Relaxed structures from a DFT study of a Si vacancy near the interface of HfO2/SiO2 on Si0.75Ge0.25(001) strained to Si

They can include metastable forms and reference structures, such as a clean host or a free molecule. Learned potentials proposed many of the starting structures, and made any amorphous part.

A periodic cell (Ge22H4Hf33O130Si99, charge -3, net moment 1 μB), relaxed in r2SCAN:
288
Lattice="10.8885 0 0 0 10.8885 0 1.0626 -0.3853 38.1647" pbc="T T T"
O 2.905 2.714 0.046
O 8.386 8.199 0.141
Si 4.086 3.84 0.219
Si 2.077 7.123 0.316
Si 9.565 9.324 0.263
Si 4.119 9.441 0.342
Si 1.618 1.759 0.368
Si 7.259 7.062 0.428
Si 9.168 3.625 0.519
Si 7.606 1.808 0.59
Ge 2.821 0.052 1.607
Si 5.708 2.766 1.619
Si 3.159 5.531 1.58
Si 0.318 8.179 1.567
Ge 5.67 8.246 1.685
Si 8.725 0.12 1.821
Ge 0.115 2.866 1.77
Ge 8.317 5.441 1.757
Si 4.286 1.407 2.948
Ge 1.607 4.345 2.953
Si 9.829 6.831 2.982
Ge 7.104 9.689 3.044
Si 6.946 4.088 3.131
Si 4.479 6.703 3.064
Si 1.631 9.469 3.098
Si 10.036 1.475 3.423
Ge 2.85 2.768 4.306
Si 3.041 8.037 4.294
Si 5.559 0.044 4.388
Ge 8.491 8.226 4.412
Si 8.345 2.744 4.452
Si 0.2 5.545 4.451
Si 5.684 5.405 4.552
Si 0.927 1.569 5.16
Si 1.374 10.236 5.421
Si 4.022 9.645 5.678
Si 6.949 1.362 5.755
Si 4.226 4.039 5.796
Si 9.625 4.211 5.795
Si 1.565 6.877 5.779
Si 6.967 6.933 5.818
Si 9.944 9.518 5.843
Ge 8.374 -0.028 7.088
Si 10.972 2.754 7.071
Ge 2.88 5.451 7.141
Si 5.481 8.303 7.104
Ge 5.473 2.566 7.189
Si 8.265 5.53 7.19
Ge 11.066 8.076 7.345
Ge 1.664 9.831 8.287
Si 4 1.076 8.384
Si 9.673 1.376 8.5
Si 1.503 4.04 8.486
Ge 6.87 4.084 8.486
Si 4.246 6.848 8.51
Si 6.944 9.536 8.504
Si 9.634 6.72 8.637
Si 5.575 0.035 9.838
Si 10.998 -0.035 9.823
Si 2.908 2.671 9.786
Ge 2.849 8.261 9.824
Ge 8.274 2.701 9.904
Si 11.044 5.37 9.928
Si 5.548 5.464 9.903
Si 8.282 8.168 9.913
Si 1.475 1.365 11.08
Si 1.505 6.826 11.234
Si 4.316 9.53 11.224
Si 6.905 1.323 11.326
Si 4.212 4.069 11.268
Si 9.643 4.063 11.269
Si 6.911 6.806 11.255
Si 9.633 9.549 11.289
Ge 2.892 0.074 12.452
Ge 11.003 2.613 12.528
Si 2.908 5.526 12.623
Si 11.028 8.17 12.621
Si 8.262 -0.035 12.739
Si 5.582 2.72 12.702
Ge 8.272 5.452 12.653
Ge 5.607 8.164 12.716
Ge 1.507 4.066 13.841
Si 1.581 9.571 13.845
Si 4.216 1.309 14.02
Si 9.7 1.281 14.039
Si 9.684 6.833 14.029
Si 6.916 4.075 14.119
Si 4.167 6.874 14.155
Ge 6.975 9.506 14.307
Si 2.586 2.488 15.189
Si 10.853 5.193 15.185
Si 0.489 0.156 15.279
Si 8.652 2.945 15.28
Si 3.199 8.746 15.322
Si 5.787 5.733 15.419
Si 4.99 10.399 15.352
Si 8.201 7.81 15.588
O 1.5 1.375 15.711
O 9.751 4.085 15.769
O 7.007 6.732 15.866
H 0.721 5.799 16.304
O 8.133 2.177 16.638
O 3.035 3.255 16.559
O 11.161 10.253 16.718
H 5.213 -0.056 16.765
O 2.44 8.65 16.819
O 5.099 5.378 16.867
O 8.864 8.018 17.098
Si 1.245 9.359 17.679
Si 7.839 2.679 18.141
Si 2.578 3.327 18.104
O 6.456 3.519 18.068
O 1.052 3.924 18.229
O 10.025 5.868 18.164
Si 5.293 4.623 18.269
Si 9.762 7.459 18.334
O 11.184 8.232 18.362
O 9.21 3.422 18.644
O 2.678 1.857 18.747
O 3.805 4.179 18.777
Si 10.489 4.442 18.801
O 1.929 10.233 18.867
O 7.432 1.45 19.092
O 5.921 5.539 19.458
Si 2.078 0.724 19.721
O 8.982 7.686 19.774
O 0.585 1.264 20.098
O 6.68 10.005 20.103
Si 7.553 0.478 20.364
O 10.716 4.681 20.376
O 9.155 0.201 20.503
Si 6.388 5.144 20.964
O 2.935 0.553 21.071
Si 10.365 0.989 21.211
O 7.834 4.495 21.239
Si 9.209 7.939 21.363
Hf 6.012 8.748 21.452
O 5.291 4.116 21.608
O 6.389 6.617 21.671
O 10.405 8.879 21.692
O 7.149 1.121 21.778
O 3.274 5.707 21.868
O 9.991 2.37 22.047
Hf 9.733 4.417 22.001
O 4.151 8.186 22.047
O 9.329 6.536 22.234
O 7.876 8.531 22.196
O 2.848 3.112 22.33
O 1.554 7.637 22.322
Si 3.905 4.311 22.387
O 10.927 0.207 22.516
Si 3.02 7.14 22.546
O 5.447 10.201 22.716
Hf 3.161 1.058 23.016
O 11.293 4.746 23.325
Hf 0.69 9.193 23.27
O 2.566 9.913 23.434
Hf 7.591 6.601 23.491
O 5.029 1.93 23.614
Hf 6.631 0.791 23.669
O 1.495 1.767 23.857
O 6.466 4.987 23.998
Hf 10.397 1.494 24.132
O 3.88 4.523 24.055
O 8.852 4.84 24.121
O 8.393 1.974 24.16
O 3.351 7.166 24.219
O 5.883 7.585 24.193
Hf 4.43 9.167 24.253
Hf 1.866 3.719 24.385
O 11.456 7.793 24.812
Hf 10.448 5.983 24.895
O 8.727 7.434 24.943
O 10.613 10.56 24.919
O 3.697 0.339 25.134
O 6.178 10.118 25.056
Hf 7.477 3.574 25.178
Hf 5.04 5.915 25.161
O 10.966 3.032 25.454
O 1.383 5.46 25.644
O 6.553 1.654 25.677
Hf 4.467 2.25 25.688
O 5.583 4.021 26.135
O 2.647 3.003 26.181
Hf 2.146 7.307 26.176
O 3.691 8.781 26.165
O 6.685 6.29 26.497
O 3.761 6.03 26.692
O 8.551 9.78 26.684
O 9.786 5.995 26.776
Hf 6.738 -0.218 26.905
Hf 8.283 7.602 26.928
O 1.415 0.754 27.02
O 1.26 9.104 27.027
Hf 10.484 10.384 26.962
Hf 3.018 10.505 27.022
O 7.981 3.757 27.067
O 9.89 1.422 27.227
Hf 0.91 2.7 27.353
O 4.67 0.881 27.463
O 6.461 8.825 27.72
Hf 6.489 4.921 28.054
O 1.933 6.903 28.243
O 9.964 7.972 28.158
O 7.228 1.143 28.352
O 10.349 3.91 28.383
Hf 8.841 2.49 28.535
O 2.172 3.836 28.54
O 4.863 3.722 28.669
Hf 3.375 5.474 28.677
O 8.013 6.184 28.713
Hf 9.941 5.862 28.897
O 5.222 6.409 29.025
O 2.761 9.73 28.998
Hf 0.834 8.515 29.132
O 10.607 10.327 29.058
Hf 5.549 1.892 29.321
O 0.914 1.869 29.53
O 7.275 3.481 29.562
Hf 5.766 8.346 29.551
O 5.38 10.494 29.816
O 3.697 1.51 30.045
O 11.041 6.952 30.272
O 9.255 1.874 30.435
Hf 2.347 2.983 30.381
O 7.39 8.264 30.534
O 2.92 5.13 30.577
Hf 10.888 0.492 30.749
Hf 3.573 10.36 30.665
O 9.527 4.655 30.928
O 4.386 8.477 31.044
O 0.948 9.362 31.049
O 5.843 2.48 31.386
Hf 7.913 3.233 31.55
O 1.936 0.858 31.772
O 1.053 3.694 31.838
Si 10.567 4.504 32.144
Si 7.718 8.426 32.107
O 7.068 4.919 32.246
O 3.51 3.376 32.252
Hf 11.174 7.88 32.314
O 9.882 0.096 32.448
O 2.394 7.207 32.431
O 9.178 7.86 32.366
O 7.465 9.96 32.53
Hf 2.513 5.18 32.643
Si 4.839 2.578 32.674
O 7.814 1.712 32.809
O 11.231 5.823 32.79
O 6.505 7.593 32.9
O 3.193 9.828 32.861
O 4.259 1.095 33.031
Si 8.421 0.259 33.121
O 4.738 5.945 33.126
Hf 4.058 7.953 33.116
Si 2.741 0.467 33.155
O 9.771 3.587 33.256
Si 6.389 5.944 33.26
O 5.476 3.262 34.01
O 11.207 8.748 34.098
O 1.926 0.779 34.476
O 2.454 5.21 34.602
O 8.319 0.081 34.746
O 7.22 5.866 34.661
Si 10.006 3.45 34.919
O 3.425 7.63 34.97
O 11.541 2.898 35.227
O 9.659 4.939 35.433
O 9.285 7.506 35.401
O 3.522 2.508 35.475
O 8.823 2.516 35.468
Si 5.154 2.759 35.549
Si 10.781 8.179 35.549
Si 1.979 1.954 35.611
Si 8.518 6.096 35.635
Si 2.455 6.471 35.619
O 6.255 1.544 35.726
Si 7.873 1.229 35.8
O 11.833 6.996 35.871
O 5.473 3.784 36.769
O 10.872 9.243 36.8
O 1.876 1.27 37.067
O 2.868 5.922 37.084
O 7.907 6.048 37.13
O 8.248 0.753 37.288
H 10.696 3.641 37.34
H 5.857 9.653 37.319
O 4.108 7.948 37.948

A periodic cell (Ge22H4Hf33O130Si99, charge -3, net moment 1 μB), relaxed in r2SCAN:
288
Lattice="10.8885 0 0 0 10.8885 0 1.0626 -0.3853 38.1647" pbc="T T T"
O 2.898 2.717 0.055
O 8.328 8.124 0.11
Si 9.507 9.245 0.235
Si 4.087 3.831 0.252
Si 2.01 6.988 0.347
Si 4.076 9.344 0.306
Si 1.637 1.721 0.362
Si 7.229 6.968 0.424
Si 7.575 1.769 0.546
Si 9.211 3.536 0.548
Si 0.262 8.094 1.524
Ge 2.851 0.019 1.574
Si 5.727 2.747 1.623
Si 8.613 0.028 1.719
Si 3.076 5.421 1.702
Ge 8.335 5.368 1.746
Ge 5.618 8.167 1.651
Ge 0.133 2.718 1.838
Si 4.323 1.381 2.953
Si 9.843 6.738 2.994
Si 1.513 9.488 2.995
Ge 7.061 9.589 2.991
Si 4.362 6.771 3.111
Ge 1.641 4.077 3.152
Si 6.971 4.056 3.161
Si 9.921 1.231 3.306
Si 5.618 0.018 4.359
Ge 8.43 8.135 4.365
Si 2.932 8.178 4.352
Si 8.414 2.669 4.463
Si 0.237 5.448 4.476
Si 5.668 5.442 4.517
Ge 2.919 2.477 4.577
Si 0.492 10.826 4.672
Si 4.066 9.747 5.713
Si 6.961 1.367 5.754
Si 9.836 3.994 5.841
Si 4.253 4.075 5.757
Si 1.559 6.866 5.764
Si 7.008 6.854 5.816
Si 9.768 9.518 5.757
Si 2.233 0.655 6.46
Ge 8.362 0.01 7.12
Ge 2.895 5.467 7.141
Si 5.536 8.314 7.1
Si 0.402 2.542 7.197
Ge 5.575 2.712 7.156
Si 8.414 5.459 7.163
Ge 11.062 8.17 7.194
Ge 1.565 9.819 8.313
Si 4.021 1.365 8.362
Si 9.712 1.411 8.526
Ge 6.955 4.148 8.517
Si 4.262 6.885 8.492
Si 6.931 9.591 8.517
Si 1.501 4.126 8.552
Si 9.679 6.83 8.583
Si 5.533 0.111 9.793
Ge 2.879 8.312 9.814
Si 10.989 0.007 9.876
Ge 8.305 2.738 9.931
Si 2.933 2.829 9.867
Si 5.58 5.525 9.901
Si 11.048 5.491 9.934
Si 8.292 8.23 9.905
Si 1.507 1.428 11.083
Si 4.318 9.607 11.212
Si 6.895 1.371 11.315
Si 9.663 4.139 11.267
Si 4.264 4.164 11.323
Si 1.521 6.902 11.251
Si 6.938 6.864 11.257
Si 9.637 9.581 11.321
Ge 2.905 0.136 12.466
Ge 11.027 2.684 12.522
Si 2.93 5.606 12.646
Si 8.258 0.018 12.74
Si 5.609 2.774 12.726
Ge 8.287 5.504 12.668
Ge 5.625 8.234 12.703
Si 11.042 8.223 12.652
Ge 1.532 4.124 13.846
Si 1.597 9.633 13.858
Si 9.712 1.341 14.025
Si 4.233 1.363 14.036
Si 6.94 4.127 14.14
Si 9.702 6.876 14.05
Si 4.191 6.948 14.162
Ge 6.988 9.559 14.315
Si 2.597 2.541 15.199
Si 10.876 5.236 15.202
Si 0.496 0.215 15.283
Si 8.674 2.991 15.292
Si 3.215 8.808 15.332
Si 5.799 5.785 15.428
Si 5.007 10.457 15.368
Si 8.214 7.859 15.598
O 1.496 1.441 15.717
O 9.781 4.12 15.786
O 7.018 6.783 15.877
H 0.748 5.842 16.318
O 8.154 2.209 16.641
O 3.046 3.3 16.571
O 11.168 10.303 16.717
H 5.239 0.001 16.779
O 2.444 8.692 16.821
O 5.106 5.424 16.871
O 8.871 8.067 17.108
Si 1.249 9.404 17.679
Si 7.842 2.712 18.143
Si 2.583 3.369 18.114
O 6.453 3.543 18.052
O 1.055 3.961 18.233
O 10.036 5.909 18.163
Si 5.3 4.656 18.267
Si 9.769 7.5 18.34
O 11.188 8.278 18.365
O 9.207 3.466 18.646
O 2.686 1.9 18.759
O 3.812 4.224 18.783
Si 10.491 4.481 18.803
O 1.939 10.276 18.862
O 7.436 1.485 19.096
O 5.941 5.561 19.456
Si 2.087 0.76 19.725
O 8.984 7.714 19.777
O 0.592 1.293 20.102
O 6.686 10.029 20.099
Si 7.558 0.502 20.363
O 10.717 4.715 20.378
O 9.162 0.225 20.494
Si 6.393 5.164 20.966
O 2.945 0.576 21.071
Si 10.369 1.01 21.21
O 7.837 4.512 21.244
Si 9.21 7.959 21.368
Hf 6.016 8.77 21.448
O 5.292 4.135 21.602
O 6.393 6.637 21.672
O 10.407 8.898 21.693
O 7.156 1.137 21.781
O 3.272 5.722 21.859
O 9.994 2.39 22.048
Hf 9.736 4.434 22.004
O 4.157 8.2 22.043
O 9.33 6.556 22.237
O 7.877 8.552 22.199
O 2.852 3.125 22.328
O 1.558 7.655 22.315
Si 3.905 4.328 22.382
O 10.929 0.224 22.513
Si 3.023 7.155 22.54
O 5.447 10.217 22.714
Hf 3.168 1.072 23.018
O 11.298 4.76 23.325
Hf 0.694 9.208 23.27
O 2.57 9.927 23.43
Hf 7.592 6.615 23.493
O 5.036 1.944 23.619
Hf 6.636 0.801 23.671
O 1.499 1.779 23.855
O 3.88 4.542 24.048
O 6.468 4.999 23.994
Hf 10.401 1.504 24.133
O 8.854 4.851 24.118
O 8.397 1.983 24.16
O 3.353 7.18 24.213
O 5.885 7.596 24.195
Hf 4.432 9.178 24.252
Hf 1.871 3.731 24.384
O 11.459 7.803 24.807
Hf 10.449 5.993 24.894
O 8.728 7.443 24.946
O 10.617 10.568 24.915
O 3.702 0.345 25.134
O 6.183 10.125 25.053
Hf 7.478 3.583 25.175
Hf 5.042 5.925 25.157
O 10.969 3.042 25.452
O 1.385 5.469 25.642
O 6.558 1.66 25.68
Hf 4.472 2.253 25.693
O 5.583 4.027 26.128
O 2.65 3.009 26.177
Hf 2.148 7.313 26.171
O 3.695 8.787 26.163
O 6.687 6.291 26.495
O 3.762 6.036 26.686
O 8.553 9.781 26.685
O 9.788 5.997 26.774
Hf 6.74 -0.219 26.906
Hf 8.282 7.603 26.932
O 1.418 0.756 27.014
O 1.261 9.106 27.025
Hf 10.486 10.387 26.959
Hf 3.021 10.507 27.025
O 7.982 3.758 27.064
O 9.891 1.423 27.22
Hf 0.911 2.701 27.349
O 4.673 0.88 27.464
O 6.462 8.825 27.72
Hf 6.488 4.919 28.05
O 1.934 6.905 28.237
O 9.962 7.971 28.16
O 7.229 1.139 28.354
O 10.349 3.907 28.379
Hf 8.841 2.488 28.53
O 2.171 3.834 28.534
O 4.861 3.715 28.662
Hf 3.372 5.472 28.669
O 8.013 6.178 28.708
Hf 9.941 5.858 28.895
O 5.218 6.404 29.018
O 2.764 9.726 28.997
Hf 0.835 8.513 29.128
O 10.61 10.327 29.054
Hf 5.548 1.889 29.323
O 0.917 1.864 29.526
Hf 5.753 8.34 29.549
O 7.273 3.476 29.557
O 5.378 10.489 29.818
O 3.696 1.503 30.043
O 11.045 6.946 30.266
O 9.259 1.873 30.429
Hf 2.349 2.98 30.374
O 7.375 8.226 30.528
O 2.918 5.129 30.569
Hf 10.89 0.489 30.747
Hf 3.572 10.352 30.67
O 9.524 4.654 30.916
O 0.95 9.357 31.047
O 4.383 8.47 31.051
O 5.836 2.487 31.386
Hf 7.91 3.231 31.542
O 1.938 0.849 31.775
O 1.049 3.688 31.825
Si 10.564 4.496 32.132
Si 7.708 8.409 32.097
O 3.503 3.372 32.243
O 7.062 4.918 32.227
Hf 11.167 7.869 32.305
O 9.873 0.085 32.438
O 2.387 7.205 32.437
O 9.173 7.854 32.354
O 7.454 9.951 32.489
Hf 2.508 5.175 32.633
Si 4.834 2.584 32.677
O 7.803 1.702 32.789
O 11.226 5.813 32.783
O 6.504 7.584 32.91
O 3.201 9.824 32.873
O 4.259 1.099 33.035
Si 8.404 0.245 33.095
O 4.729 5.938 33.11
Hf 4.048 7.944 33.133
Si 2.745 0.464 33.159
O 9.764 3.576 33.238
Si 6.379 5.931 33.251
O 5.456 3.284 34.013
O 11.198 8.711 34.098
O 1.93 0.769 34.481
O 2.45 5.177 34.589
O 8.277 0.059 34.716
O 7.206 5.828 34.652
Si 9.996 3.421 34.902
O 3.427 7.583 34.989
O 11.528 2.875 35.217
O 8.807 2.488 35.434
O 9.652 4.901 35.436
O 9.272 7.452 35.391
O 3.506 2.518 35.477
Si 10.769 8.124 35.539
Si 1.972 1.946 35.613
Si 5.135 2.775 35.555
Si 8.5 6.047 35.631
Si 2.453 6.418 35.629
O 6.223 1.547 35.695
Si 7.836 1.217 35.76
O 11.831 6.953 35.872
O 5.463 3.779 36.792
O 10.838 9.187 36.788
O 1.875 1.262 37.069
O 2.846 5.821 37.084
O 7.878 5.97 37.12
O 8.192 0.738 37.246
H 5.763 9.509 37.233
H 10.776 3.554 37.381
O 4.052 7.82 38.013

A periodic cell (Ge22H4Hf33O130Si99, charge -2), relaxed in r2SCAN:
288
Lattice="10.8885 0 0 0 10.8885 0 1.0626 -0.3853 38.1647" pbc="T T T"
O 2.877 2.823 0.069
O 8.378 8.168 0.117
Si 4.094 3.907 0.268
Si 9.54 9.309 0.25
Si 4.116 9.438 0.317
Si 1.644 1.794 0.375
Si 7.257 7.03 0.438
Si 2.057 7.113 0.35
Si 9.187 3.601 0.528
Si 7.565 1.823 0.554
Ge 2.873 0.099 1.586
Si 5.713 2.79 1.638
Si 0.312 8.197 1.571
Si 8.621 0.089 1.712
Si 3.131 5.572 1.696
Ge 5.645 8.235 1.662
Ge 0.121 2.808 1.808
Ge 8.354 5.434 1.758
Si 4.335 1.408 2.993
Ge 1.605 4.267 3.037
Si 9.858 6.83 2.998
Ge 7.088 9.655 3.004
Si 6.959 4.12 3.143
Si 1.591 9.587 3.066
Si 4.383 6.902 3.181
Si 9.897 1.333 3.273
Si 5.659 0.047 4.405
Si 8.387 2.741 4.442
Ge 2.954 2.775 4.399
Ge 8.468 8.202 4.392
Si 5.695 5.505 4.521
Si 0.249 5.566 4.48
Si 3.013 8.339 4.505
Si 0.437 0.047 4.643
Si 6.983 1.418 5.752
Si 4.308 4.133 5.786
Si 9.755 4.128 5.786
Si 7.079 6.846 5.828
Si 1.614 6.935 5.791
Si 9.814 9.579 5.812
Si 4.325 9.774 5.98
Si 1.841 1.444 6.076
Ge 8.341 0.019 7.131
Si 5.666 8.197 7.138
Ge 5.407 2.528 7.15
Si 0.204 2.757 7.167
Si 8.384 5.449 7.183
Ge 2.905 5.481 7.157
Ge 0.28 8.262 7.237
Si 3.62 0.791 7.861
Si 9.725 1.367 8.525
Ge 6.884 4.022 8.473
Si 4.299 6.834 8.53
Si 6.982 9.527 8.543
Ge 1.767 9.807 8.505
Si 1.505 4.127 8.554
Si 9.723 6.832 8.571
Si 2.888 2.589 9.648
Si 5.421 -0.02 9.667
Si 11.006 -0.04 9.893
Ge 8.275 2.66 9.911
Si 5.572 5.413 9.896
Si 11.038 5.451 9.934
Ge 2.897 8.173 9.926
Si 8.319 8.167 9.92
Si 1.488 1.4 11.079
Si 6.81 1.269 11.222
Si 4.201 3.985 11.196
Si 9.631 4.086 11.238
Si 6.927 6.788 11.235
Si 4.339 9.529 11.231
Si 1.506 6.796 11.298
Si 9.636 9.528 11.321
Ge 2.901 0.084 12.436
Ge 10.995 2.64 12.509
Si 2.924 5.456 12.603
Ge 8.277 5.451 12.65
Si 8.208 -0.045 12.693
Si 5.57 2.683 12.665
Ge 5.628 8.152 12.706
Si 11.036 8.168 12.655
Ge 1.505 4.054 13.848
Si 1.593 9.583 13.83
Si 4.215 1.296 14.025
Si 9.666 1.285 13.988
Si 9.684 6.825 14.043
Si 6.908 4.056 14.082
Si 4.172 6.846 14.12
Ge 6.975 9.495 14.301
Si 0.47 0.159 15.239
Si 2.571 2.469 15.183
Si 10.849 5.181 15.189
Si 8.64 2.94 15.26
Si 3.198 8.724 15.293
Si 4.985 10.375 15.345
Si 5.788 5.715 15.389
Si 8.188 7.803 15.584
O 1.468 1.374 15.716
O 9.743 4.071 15.769
O 7.004 6.711 15.861
H 0.701 5.78 16.323
O 8.112 2.189 16.633
O 3.024 3.249 16.552
O 11.126 10.235 16.672
H 5.203 -0.094 16.765
O 5.103 5.349 16.843
O 2.417 8.627 16.79
O 8.823 8.028 17.113
Si 1.219 9.348 17.623
Si 7.839 2.687 18.134
Si 2.565 3.349 18.086
O 6.446 3.511 18.12
O 1.043 3.949 18.228
O 9.992 5.887 18.186
Si 5.283 4.625 18.255
Si 9.738 7.482 18.331
O 11.163 8.243 18.354
O 9.206 3.432 18.648
O 2.649 1.882 18.749
O 3.794 4.19 18.773
Si 10.476 4.459 18.786
O 1.9 10.241 18.811
O 7.476 1.452 19.101
O 5.898 5.564 19.444
Si 2.021 0.724 19.655
O 8.982 7.731 19.794
O 11.413 1.25 20.05
O 6.645 10.055 20.152
Si 7.512 0.533 20.407
O 10.705 4.686 20.372
O 9.096 0.22 20.657
Si 6.363 5.167 20.943
O 2.879 0.54 21.021
Si 10.37 1.008 21.228
O 7.811 4.517 21.234
Si 9.181 7.969 21.381
Hf 5.986 8.769 21.462
O 5.27 4.135 21.599
O 6.362 6.633 21.67
O 7.033 1.216 21.789
O 3.237 5.739 21.837
O 10.345 8.928 21.779
Hf 9.701 4.442 21.973
O 10.016 2.393 22.077
O 4.135 8.212 22.062
O 9.308 6.556 22.239
O 7.837 8.541 22.217
O 2.835 3.124 22.325
O 1.537 7.676 22.33
Si 3.876 4.344 22.353
O 11.041 0.262 22.508
Si 3.001 7.165 22.545
O 5.393 10.246 22.735
Hf 3.123 1.012 22.919
O 11.274 4.789 23.31
Hf 0.681 9.218 23.299
Hf 7.567 6.608 23.488
O 2.577 9.939 23.456
Hf 6.566 0.833 23.679
O 4.881 1.925 23.732
O 1.584 1.795 23.9
O 3.831 4.573 24.015
O 6.455 4.982 23.989
Hf 10.427 1.524 24.126
O 8.845 4.846 24.122
O 8.399 1.957 24.17
O 3.335 7.184 24.22
O 5.869 7.588 24.211
Hf 1.833 3.808 24.337
Hf 4.433 9.176 24.291
O 11.45 7.814 24.837
Hf 10.417 6.016 24.893
O 8.715 7.432 24.947
O 10.634 10.588 24.91
O 6.215 10.131 25.053
O 3.711 0.308 25.234
Hf 7.491 3.585 25.181
Hf 5.029 5.899 25.156
O 10.995 3.049 25.431
O 1.369 5.464 25.627
O 6.565 1.657 25.696
Hf 4.525 2.173 25.869
O 2.706 2.997 26.069
O 5.576 3.99 26.105
Hf 2.148 7.297 26.183
O 3.71 8.748 26.198
O 6.693 6.258 26.494
O 3.749 6.002 26.68
O 8.599 9.759 26.688
O 9.787 5.988 26.773
Hf 6.811 -0.251 26.916
Hf 8.297 7.573 26.945
O 1.458 0.759 27.028
O 1.282 9.106 27.042
Hf 10.52 10.404 26.968
O 7.991 3.744 27.07
Hf 3.023 10.454 27.078
O 9.927 1.437 27.212
Hf 0.945 2.7 27.335
O 4.693 0.884 27.518
O 6.491 8.813 27.725
Hf 6.512 4.907 28.067
O 1.943 6.89 28.242
O 9.975 7.941 28.183
O 7.266 1.131 28.349
O 10.391 3.907 28.365
O 2.245 3.783 28.493
Hf 8.879 2.487 28.55
O 4.908 3.678 28.648
Hf 3.386 5.463 28.676
O 8.027 6.167 28.716
Hf 9.961 5.849 28.923
O 5.23 6.391 29.017
O 2.777 9.71 29.045
O 10.624 10.325 29.051
Hf 0.837 8.503 29.156
Hf 5.604 1.876 29.379
O 0.933 1.863 29.523
O 7.311 3.468 29.574
Hf 5.775 8.33 29.566
O 5.419 10.489 29.834
O 3.734 1.504 30.061
O 11.072 6.93 30.279
O 9.286 1.871 30.438
Hf 2.366 2.968 30.382
O 7.396 8.217 30.539
O 2.908 5.106 30.558
Hf 3.614 10.36 30.7
Hf 10.911 0.484 30.765
O 9.559 4.66 30.904
O 4.414 8.472 31.058
O 0.927 9.354 31.062
O 5.863 2.503 31.407
Hf 7.943 3.243 31.575
O 1.959 0.851 31.774
O 1.068 3.677 31.835
Si 10.59 4.498 32.133
Si 7.73 8.406 32.112
O 3.522 3.378 32.246
O 7.087 4.932 32.237
Hf 11.185 7.868 32.339
O 2.412 7.205 32.435
O 9.191 7.84 32.362
O 9.895 0.102 32.454
O 7.486 9.951 32.494
Si 4.853 2.596 32.697
Hf 2.531 5.177 32.657
O 7.818 1.701 32.791
O 11.254 5.809 32.792
O 6.516 7.591 32.919
O 3.219 9.833 32.867
O 4.279 1.104 33.032
Si 8.424 0.25 33.113
O 4.746 5.942 33.114
Hf 4.07 7.948 33.148
Si 2.762 0.474 33.169
O 9.761 3.589 33.227
Si 6.397 5.937 33.267
O 5.474 3.306 34.021
O 11.211 8.739 34.105
O 1.948 0.788 34.485
O 2.473 5.204 34.607
O 8.281 0.074 34.73
O 7.218 5.846 34.667
Si 10.003 3.442 34.904
O 3.435 7.612 34.986
O 11.539 2.896 35.201
O 8.811 2.508 35.421
O 9.662 4.928 35.418
O 9.284 7.486 35.389
O 3.519 2.547 35.47
Si 1.986 1.973 35.617
Si 5.147 2.807 35.572
Si 8.517 6.078 35.643
Si 2.462 6.453 35.645
Si 10.779 8.158 35.554
O 6.229 1.573 35.7
Si 7.841 1.24 35.77
O 11.834 6.973 35.861
O 5.478 3.82 36.797
O 10.87 9.225 36.79
O 1.895 1.297 37.072
O 2.865 5.906 37.109
O 7.909 6.016 37.134
O 8.197 0.775 37.255
H 5.818 9.63 37.264
H 10.734 3.608 37.351
O 4.078 7.945 37.972
